According to RPBE + transition-state theory with a kT/h prefactor, a threefold-coordinated Si with two O and one Si neighbours and an unpaired dangling bond, near the SiO2/Si(110) interface (1.4 Å into the amorphous SiO2 from interface 1, total charge 0, reaction: Si• + NH3 → Si-NH2 + H) (remark: one path at one site in one model; the bonds that change differ from those named; the released atom ends up bonded, not free; only one step of a longer route, starting from an intermediate; not checked against measurements) has a log10 of the backward rate constant in s⁻¹, including ZPE correction, at 125 °C of 8.0 and a log10 of the backward rate constant in s⁻¹, including ZPE correction, at 400 °C of 10.2.

At the HISS + transition-state theory with a kT/h prefactor level, a Si dangling bond (backed by three Si, a model of the Pb1 centre) near the interface of Si4O5N2 on Si(001) (1.0 Å into the Si from interface 2, total charge +1, reaction: Si-H → H in one of that atom's back bonds) (remark: one path at one site in one model; the bonds that change differ from those named; the same calculation in HSE06 missed its lab check) shows a log10 of the backward rate constant in s⁻¹, including ZPE correction, at 125 °C of 7.0 and a log10 of the backward rate constant in s⁻¹, including ZPE correction, at 400 °C of 9.7.

According to HSE06 + transition-state theory with a kT/h prefactor, a Si dangling bond (backed by two O and one Si) near the interface of SiO2 on Si0.75Ge0.25(110) strained to Si (1.4 Å into the amorphous SiO2 from interface 1, total charge 0, reaction: Si-H + NH3 → Si-NH2 + H2) (remark: one path at one site in one model; an end point may not be fully relaxed; more than one step, with one saddle converged; not checked against measurements) has a log10 of the backward rate constant in s⁻¹, including ZPE correction, at 125 °C of 2.5 and a log10 of the backward rate constant in s⁻¹, including ZPE correction, at 400 °C of 7.0.

According to RPBE + transition-state theory with a kT/h prefactor, an O vacancy near the interface of monoclinic HfO2(001) on amorphous SiO2 (6.0 Å into the amorphous SiO2 from interface 1, total charge 0, reaction: Si-Si + HCl → Si-Cl + H-Si) (remark: one path at one site in one model; not checked against measurements) has a log10 of the backward rate constant in s⁻¹, including ZPE correction, at 125 °C of -8.4 and a log10 of the backward rate constant in s⁻¹, including ZPE correction, at 400 °C of 0.5.

According to HISS + transition-state theory with a kT/h prefactor, a regular O atom near the interface of Al2O3 on cation-terminated In0.5Ga0.5As(001) (1.5 Å into the amorphous Al2O3 from interface 2, the lower cation-terminated (001) face of In0.5Ga0.5As against Al2O3, total charge +1, reaction: H in a bond of the channel → H on the interface's O) (remark: one path at one site in one model; the bonds that change differ from those named; the products have a lower arrangement; not checked against measurements) has a log10 of the backward rate constant in s⁻¹, including ZPE correction, at 125 °C of -9.4 and a log10 of the backward rate constant in s⁻¹, including ZPE correction, at 400 °C of 0.0.